First-principles data

At the r2SCAN level, LuU2O6 (Immm) shows a theoretical density of 10.83 g/cc, an atomisation energy per atom of 7.31 eV atom⁻¹ and a density of states at the Fermi level of 0.31 per eV per atom.

According to r2SCAN, Sc3Hg4C (R-3m) has a theoretical density of 9.66 g/cc, a formation energy with respect to competing phases of 25 meV/atom, an atomisation energy per atom of 3.13 eV atom⁻¹ and a density of states at the Fermi level of 0.75 per eV per atom.

According to optB86b-vdW, Ba2PbBi3Sb2 (Cmmm) has a theoretical density of 8.68 g/cc, a formation energy with respect to competing phases of 51 meV/atom and a density of states at the Fermi level of 0.68 per eV per atom.

According to r2SCAN, AgRbO (I4/mmm) has a theoretical density of 4.75 g/cc, a formation energy with respect to competing phases of -71 meV/atom and an atomisation energy per atom of 3.01 eV atom⁻¹.

At the r2SCAN level, HgLi4S3 (P4/mmm) shows a theoretical density of 3.12 g/cc, a formation energy with respect to competing phases of 30 meV/atom and an atomisation energy per atom of 3.12 eV atom⁻¹.

At the r2SCAN level, SnFeF6 (R-3) shows a theoretical density of 4.37 g/cc, a formation energy with respect to competing phases of 6 meV/atom and an atomisation energy per atom of 4.25 eV atom⁻¹.

At the r2SCAN+rVV10 level, Co3FeMn2Si2 (P-4m2) shows a theoretical density of 7.71 g/cc, a formation energy with respect to competing phases of 36 meV/atom, an atomisation energy per atom of 4.97 eV atom⁻¹ and a density of states at the Fermi level of 0.45 per eV per atom.

At the r2SCAN level, Mg2ZnNi3O6 (C2/m) shows a theoretical density of 5.80 g/cc, a formation energy with respect to competing phases of 27 meV/atom and an atomisation energy per atom of 4.83 eV atom⁻¹.

According to r2SCAN+U, MoV3Lu4O14 (R-3m) has a theoretical density of 7.83 g/cc and a formation energy with respect to competing phases of 32 meV/atom.

At the PBEsol level, ZnTlF3 (Pm-3m) shows a theoretical density of 7.79 g/cc.

At the r2SCAN level, GaY3O6 (Cmc2_1) shows a theoretical density of 5.42 g/cc, a formation energy with respect to competing phases of 1 meV/atom and an atomisation energy per atom of 6.67 eV atom⁻¹.

At the r2SCAN level, Na2ZnSn5 (C2) shows a theoretical density of 5.16 g/cc, a formation energy with respect to competing phases of -20 meV/atom and an atomisation energy per atom of 2.66 eV atom⁻¹.

At the r2SCAN+D4 level, Ga2Bi3Te3Br9 (C2/m) (treated as non-magnetic) shows a theoretical density of 4.93 g/cc.

According to r2SCAN, GaRu4W2Sb (P4/mmm) has a theoretical density of 13.41 g/cc, a formation energy with respect to competing phases of 204 meV/atom, an atomisation energy per atom of 5.79 eV atom⁻¹ and a density of states at the Fermi level of 0.58 per eV per atom.

According to r2SCAN, Fe3As (I-4) has a theoretical density of 7.66 g/cc, a formation energy with respect to competing phases of 61 meV/atom, an atomisation energy per atom of 4.22 eV atom⁻¹ and a density of states at the Fermi level of 0.47 per eV per atom.

At the r2SCAN+rVV10 level, Ni5SiSe2 (I4/mmm) shows a theoretical density of 7.16 g/cc, a formation energy with respect to competing phases of -23 meV/atom, an atomisation energy per atom of 4.77 eV atom⁻¹ and a density of states at the Fermi level of 0.50 per eV per atom.

According to PBE, AgTaF6 (P42/mcm) has a theoretical density of 5.23 g/cc, a formation energy with respect to competing phases of -69 meV/atom and an atomisation energy per atom of 4.93 eV atom⁻¹.

At the r2SCAN level, TcLi2Cl6 (P-31m) shows a theoretical density of 2.92 g/cc, a formation energy with respect to competing phases of 29 meV/atom and an atomisation energy per atom of 3.35 eV atom⁻¹.

At the PBE level, orthorhombic perovskite VEuO3 shows a theoretical density of 7.27 g/cc, a formation energy with respect to competing phases of -27 meV/atom, an atomisation energy per atom of 6.11 eV atom⁻¹ and a density of states at the Fermi level of 1.08 per eV per atom.

At the PBE level, HoCuSi (P63/mmc) shows a theoretical density of 7.72 g/cc, a formation energy with respect to competing phases of -50 meV/atom and a density of states at the Fermi level of 0.38 per eV per atom.

According to r2SCAN, CrRb3S4 (Ccc2) has a theoretical density of 2.90 g/cc and an atomisation energy per atom of 3.31 eV atom⁻¹.

At the r2SCAN+U level, Fe2V2MoO11 (P3) shows a theoretical density of 2.68 g/cc and a formation energy with respect to competing phases of 34 meV/atom.

According to r2SCAN, Os (P6_3/mmc) has a theoretical density of 22.54 g/cc, an atomisation energy per atom of 8.12 eV atom⁻¹ and a density of states at the Fermi level of 0.58 per eV per atom. Experiment gives Os (P63/mmc) a density of 22.57 g/cm³ (hcp, 293 K) and a cohesive energy of 788.3 kJ/mol (enthalpy of atomisation).

At the r2SCAN+U level, FeNaO3 (Pm-3m) shows a theoretical density of 4.03 g/cc, a formation energy with respect to competing phases of 204 meV/atom and a density of states at the Fermi level of 0.30 per eV per atom.

According to r2SCAN, CaGeSe2 (R-3m) has a theoretical density of 4.57 g/cc, a formation energy with respect to competing phases of 119 meV/atom and an atomisation energy per atom of 3.92 eV atom⁻¹.

According to r2SCAN, CmHfTaO6 (P-1) has a theoretical density of 10.16 g/cc, a formation energy with respect to competing phases of 15 meV/atom and an atomisation energy per atom of 7.44 eV atom⁻¹.

According to PBE, KLi2Bi (Fm-3m) has a theoretical density of 4.32 g/cc, a formation energy with respect to competing phases of 65 meV/atom and an atomisation energy per atom of 2.09 eV atom⁻¹.

At the r2SCAN+rVV10 level, YLaH4Cl2 (R3m) shows a theoretical density of 3.97 g/cc, a formation energy with respect to competing phases of 31 meV/atom and an atomisation energy per atom of 3.99 eV atom⁻¹.

According to r2SCAN, Cu7O6 (R-3m) has a theoretical density of 5.40 g/cc, a formation energy with respect to competing phases of 78 meV/atom and an atomisation energy per atom of 4.03 eV atom⁻¹.

At the r2SCAN level, CrOCl (Pmmn) shows a theoretical density of 3.47 g/cc, a formation energy with respect to competing phases of 19 meV/atom and an atomisation energy per atom of 4.56 eV atom⁻¹. Measurements on it find a density of 3.5 g/cm³.

At the r2SCAN+rVV10 level, TaCsS3 (Cmc2_1) shows a theoretical density of 4.89 g/cc, a formation energy with respect to competing phases of -42 meV/atom and an atomisation energy per atom of 5.04 eV atom⁻¹.

At the r2SCAN+U level, CoLiO2 (Cccm) shows a theoretical density of 5.00 g/cc, a formation energy with respect to competing phases of 79 meV/atom and a density of states at the Fermi level of 0.06 per eV per atom. Measurements on CoLiO2 (layered rhombohedral, R-3m) find a density of 5.05 g/cm³.